First-principles data

Zr4In2N in I41/amd, Ta substituting for Zr (14-fold site), 1 in 16 by PBEsol -> density of states within about 0.4 eV of the Fermi energy 0.618 states/eV per atom
Ni4Pt in #87, (110) face, 4.0-Å-thick slab by PBEsol+SOC -> density of states within about 0.2 eV of the Fermi energy 2.008 states/eV per atom, highest spin magnetic moment among all atomic sites 0.775 μ_B, magnitude of the largest atomic orbital magnetic moment 0.059 μ_B